LAK predicts that Y_Hf in a stack of (010)-oriented m-HfO2 between (001)-oriented TiN electrodes with an O excess of 3.7 nm⁻² (2.8 Å from the outermost electrode plane at interface 1, site bonded to 6 O, 9.4×10¹³ cm⁻²) (remark: one site in one model) has a number of electrons the electrode gains from the defect, from Bader analysis of -0.29 and a Bader charge of the Y atom of 2.27 e.

LAK predicts that an O vacancy in a stack of monoclinic HfO2(001) between Ti3AlC(001) electrodes (4.3 Å from the electrode's outer plane at interface 2, in the monoclinic HfO2, at a site bonded to 4 Hf, 7.5×10¹³ per cm²) (remark: one site in one model; unstable Bader basins) has a number of electrons the electrode gains from the defect, from Bader analysis of -0.03.

LAK gives interstitial F in a stack of amorphous HfO2 and amorphous SiO2 between TiN(001) electrodes with 1.7 more O per nm² (2.0 Å from the electrode's outer plane at interface 2 (with the amorphous SiO2), 8.6×10¹³ per cm²) (remark: one site in one model) a number of electrons the electrode gains from the defect, from Bader analysis of -0.54 and a Bader charge of the F atom of -0.67 e.